Calculated properties

formula & case & theory & remark & result \\
\hline
fluorinated wurtzite ZnO(10-10), with 11.9 F per nm² & ligand transfer F* + AlCl(CH3)2 → CH3* + AlFCl(CH3), which hands CH3 to a top Zn atom (originally bonded to 4 F and 1 O), 1.34 nm² cell & transition-state theory on HSE06-D3(BJ)//r²SCAN+rVV10 & r2SCAN+rVV10 missed its lab check on barriers; a higher saddle may lie on the way; a lower path may exist; the products lie above the transition state; the surface is metastable, as it has a lower form & log10 of the rate constant of crossing the barrier in s⁻¹ (from the adsorbed state, 150 °C) -1.1; log10 of the rate constant of crossing the barrier in s⁻¹ (from the adsorbed state, 250 °C) 1.6; log10 of the rate constant of crossing the barrier in s⁻¹ (from the adsorbed state, 350 °C) 3.3 \\
Si(111) with one H bonded to every outermost Si atom & etch step (*Si)3SiH + HF(g) + H2O(g) → (*Si)2SiHF + *SiH + H2O(g) (HF breaking the Si-Si back bond, with H2O as the proton's relay), surface unit cell of 1.15 nm² & transition-state theory on HSE06-D3(BJ)//r²SCAN+rVV10 & r2SCAN+rVV10 missed its lab check on barriers & log10 of the rate constant of crossing the barrier in s⁻¹ (from the adsorbed state, 25 °C) -25.5; log10 of the rate constant of crossing the barrier in s⁻¹ (from the adsorbed state, 250 °C) -10.0; log10 of the rate constant of crossing the barrier in s⁻¹ (from the adsorbed state, 600 °C) -1.7 \\
H/Si(001)-(2×1), H-covered everywhere but the reaction site & reaction SiH3* + H* → SiH2* + H2(g) (elimination from an adsorbed fragment; the group's H leaves with the other site's H) at the two atoms of one dimer (Ge-SiH3 and Ge-H), surface cell area 2.36 nm² & transition-state theory on HSE06-D3(BJ)//r²SCAN+rVV10 & not checked against measurements; a spin crossing wasn't calculated & log10 of the rate constant of crossing the barrier in s⁻¹ (400 °C) -3.7; log10 of the rate constant of crossing the barrier in s⁻¹ (600 °C) 0.5; log10 of the rate constant of crossing the barrier in s⁻¹ (800 °C) 3.1; log10 of the rate constant of crossing the barrier in s⁻¹ (1000 °C) 5.0 \\
α-cristobalite SiO2(101) with 4.9 single silanols per nm² & reaction O-SiMe2(NMe2)* + H2O2 → O-SiMe2(OOH)* + HNMe2 (co-reactant's ligand exchange; following O-H* + SiMe2(NMe2)2 → O-SiMe2(NMe2)* + HNMe2; the grafted Si is bonded to one O of the surface), 1.63 nm² cell & transition-state theory on RPBE//r²SCAN+rVV10 & r2SCAN+rVV10 missed its lab check on barriers; a higher saddle may lie on the way; a lower path may exist & log10 of the rate constant of crossing the barrier in s⁻¹ (from the adsorbed state, 100 °C) -3.6; log10 of the rate constant of crossing the barrier in s⁻¹ (from the adsorbed state, 200 °C) -0.2; log10 of the rate constant of crossing the barrier in s⁻¹ (from the adsorbed state, 300 °C) 2.0; log10 of the rate constant of crossing the barrier in s⁻¹ (from the adsorbed state, 400 °C) 3.6 \\
otherwise clean Ge(001)-2×1 in which the first atom's dimer partner is one As atom & reaction H* + H* → H2(g) (recombinative desorption) at neighbouring atoms of two dimers in one row (Ge-H and Ge-H), surface cell area 2.56 nm² & transition-state theory on rev-vdW-DF2//r²SCAN+rVV10 & r2SCAN+rVV10 missed its lab check on barriers & log10 of the rate constant of crossing the barrier in s⁻¹ (300 °C) 2.3; log10 of the rate constant of crossing the barrier in s⁻¹ (400 °C) 3.9; log10 of the rate constant of crossing the barrier in s⁻¹ (500 °C) 5.2 \\
hydrogen-terminated germanium (110) with one Ge-H bond per top-layer atom & etch step (*Ge)(*GeH)2GeH + HF(g) + H2O(g) → (*Ge)(*GeH)2GeF + H2(g) + H2O(g) (HF replacing H, with H2O as the proton's relay), 1.36 nm² supercell & transition-state theory on HSE06-D3(BJ)//r²SCAN+rVV10 with a CCSD(T) cluster correction & r2SCAN+rVV10 missed its lab check on barriers & log10 of the rate constant of crossing the barrier in s⁻¹ (from the adsorbed state, 25 °C) -21.2; log10 of the rate constant of crossing the barrier in s⁻¹ (from the adsorbed state, 250 °C) -7.5; log10 of the rate constant of crossing the barrier in s⁻¹ (from the adsorbed state, 600 °C) -0.2 \\
β-phase Si$_3$N$_4$ (10$\bar{1}$0) surface functionalized with NH$_2$ at 4.5 groups/nm² and NH at 4.5 groups/nm² & etch step (*N)3Si(NH2) + HF(g) + HF(g) → (*N)2SiF(NH2) + *NH + HF(g) (HF breaking the Si-N back bond, with a second HF as the proton's relay), 1.32 nm² supercell & transition-state theory on RPBE//r²SCAN+rVV10 & r2SCAN+rVV10 missed its lab check on barriers; a higher saddle may lie on the way; a lower adsorbed state, with the proton already passed, may exist; a lower path may exist; a proton is already shared or passed in the adsorbed state; the saddle covers only a later part of the step & log10 of the rate constant of crossing the barrier in s⁻¹ (from the adsorbed state, 25 °C) -20.7; log10 of the rate constant of crossing the barrier in s⁻¹ (from the adsorbed state, 250 °C) -6.1; log10 of the rate constant of crossing the barrier in s⁻¹ (from the adsorbed state, 600 °C) 1.7 \\
amorphous HfO$_2$ (6.7 F nm⁻²) & ligand transfer F* + AlCl2(CH3) → Cl* + AlFCl(CH3), which hands Cl to a top Hf atom (originally bonded to 5 F and 1 O), surface unit cell of 1.19 nm² & transition-state theory on r²SCAN+rVV10 & this method missed its lab check on barriers; a higher saddle may lie on the way; one patch of a glass that a learned potential made; the products lie above the transition state; the surface is metastable, as it has a lower form & log10 of the rate constant of crossing the barrier in s⁻¹ (from the adsorbed state, 150 °C) 6.5; log10 of the rate constant of crossing the barrier in s⁻¹ (from the adsorbed state, 250 °C) 7.7; log10 of the rate constant of crossing the barrier in s⁻¹ (from the adsorbed state, 350 °C) 8.5 \\
adsorbate-free In$_2$O$_3$(111) (bixbyite) & ligand transfer O* + NbCl5 → O-NbCl4* + Cl*, which hands Cl to a top In atom (originally bonded to 5 O), surface unit cell of 1.78 nm² & transition-state theory on RPBE//r²SCAN+rVV10 & not checked against measurements; a higher saddle may lie on the way & log10 of the rate constant of crossing the barrier in s⁻¹ (from the adsorbed state, 150 °C) -3.7; log10 of the rate constant of crossing the barrier in s⁻¹ (from the adsorbed state, 250 °C) -0.7; log10 of the rate constant of crossing the barrier in s⁻¹ (from the adsorbed state, 350 °C) 1.3 \\
otherwise H-terminated 4H-SiC(0001) with bilayer steps & reaction CH3* + H* → CH4(g) (recombinative desorption) at an atom of a step's edge and the lower terrace's nearest (C-CH3 and Si-H), surface cell area 2.62 nm² & transition-state theory on r²SCAN+rVV10 & this method missed its lab check on barriers; a state with two lone dangling bonds may have a lower, spin-polarized form & log10 of the rate constant of crossing the barrier in s⁻¹ (1100 °C) 4.4; log10 of the rate constant of crossing the barrier in s⁻¹ (1350 °C) 6.2; log10 of the rate constant of crossing the barrier in s⁻¹ (1600 °C) 7.6 \\